DFT results

formula & symmetry & case & functional & remark & net p spin on the atom (in its PAW sphere) [electrons] \\
\hline
hexagonal gallium nitride & - & Au_Ga, charge +1, spin 3/2, about C3v symmetry, nucleus: N with 3 Ga at 1.95 to 1.96 Å and 1 Au at 2.12 Å, 2.12 Å from the atom with the most spin, mean of 4 alike & HSE06 & - & 0.315 \\
alpha-Al2O3 & R-3c & interstitial Au, charge 0, spin 1/2, about C1 symmetry, nucleus: O with 4 Al at 1.84 to 2.10 Å, 2.68 Å from the atom with the most spin & HSE06 & this charge is never the stable one & 0.017 \\
hafnon (hafnium silicate) & - & (Si_Hf–H_i) defect complex, charge 0, spin 1/2, about C1 symmetry, nucleus: O with 2 Si at 1.66 to 1.70 Å and 1 Hf at 2.35 Å, 1.7 Å from the atom with the most spin & HSE06 & this charge is never the stable one & 0.034 \\
monoclinic ZrO2 & P21/c & Ti on Zr's site next to a vacancy of O, charge 0, spin 1, on the O site with 3 Zr at a mean 2.09 Å, about C1 symmetry, nucleus: O with 2 Zr at 2.03 to 2.09 Å and 1 Ti at 2.04 Å, 2.04 Å from the atom with the most spin & HSE06 & - & -0.011 \\
monoclinic hafnium oxide & P2_1/c & (Ba_Hf–v_O) defect complex, charge +1, spin 1/2, on the O site with 3 Hf at a mean 2.08 Å, about C1 symmetry, nucleus: O with 2 Hf at 2.07 to 2.25 Å, 1 O at 2.31 Å and 1 Ba at 2.42 Å, with the most spin & HSE06 & this charge is never the stable one & 0.580 \\
wurtzite AlN & P63mc & Ca on Al's site next to Y on Al's site, charge +1, spin 1, about Cs symmetry, nucleus: N with 3 Al at 1.90 to 1.95 Å and 1 Ca at 2.21 Å, with the most spin, mean of 2 alike & HSE06 & - & 0.495 \\
low quartz (silica) & - & (S_O–Zr_Si) defect complex, charge +3, spin 1/2, about C1 symmetry, nucleus: O with 1 Si at 1.66 Å and 1 Zr at 1.88 Å, 2.92 Å from the atom with the most spin & HSE06 & - & 0.010 \\
anatase titanium dioxide & I4_1/amd & (Y_Ti–H_i) defect complex, charge +1, spin 1/2, about Cs symmetry, nucleus: O with 2 Ti at 2.13 Å and 1 Y at 2.34 Å, with the most spin & HSE06 & a lower, rearranged state exists & 0.710 \\
MgO & Fm-3m & Ni on Mg's site, charge +1, spin 1/2, about D4h symmetry, nucleus: O with 1 Ni at 1.95 Å and 5 Mg at 2.11 to 2.31 Å, 1.95 Å from the atom with the most spin, mean of 4 alike & HSE06 & - & -0.024 \\
beta-Ga2O3 & C2/m & Ca on Ga's site next to a vacancy of Ga, charge -1, spin 1/2, on the Ga site with 4 O at a mean 1.84 Å and the Ga site with 6 O at a mean 2.00 Å, about C1 symmetry, nucleus: O with 3 Ga at 1.83 to 1.95 Å, 2.56 Å from the atom with the most spin & HSE06 & - & 0.009 \\
β-silicon nitride & - & (C_Si–Hf_Si) defect complex, charge -3, spin 1/2, about C1 symmetry, nucleus: N with 1 C at 1.42 Å and 2 Si at 1.70 to 1.72 Å, 1.42 Å from the atom with the most spin & HSE06 & - & 0.016 \\
rutile GeO2 & P42/mnm & Al on Ge's site next to a vacancy of O, charge 0, spin 1/2, about C2v symmetry, nucleus: O with 3 Ge at 1.88 to 1.91 Å, 3.28 Å from the atom with the most spin, mean of 4 alike & HSE06 & this charge is never the stable one & 0.005 \\